Compound; Symmetry; System; Theory; Theoretical energy gap [eV]
rhombohedral SrPb3S4; R-3m, rhombohedral; -; HSE06; 1.46
tetragonal Pt2CuAl; I4/mmm, tetragonal; -; OFR2; 0.00
tetragonal zircon BiVO4; I41/amd, tetragonal; -; DSH; 4.55
rhombohedral ScAlN2; R3m, rhombohedral; -; TPSS; 2.96
KLaPbF6; P3; -; r²SCAN; 5.65
Ra3Sr3S2O4; P-1; -; WC; 2.10
monoclinic Sc2InAlN4; P2/m, monoclinic; +3.6% strain applied along the [100] axis; PBEsol; 1.29
hexagonal SrF2; P-62m, hexagonal; -; LDA; 6.88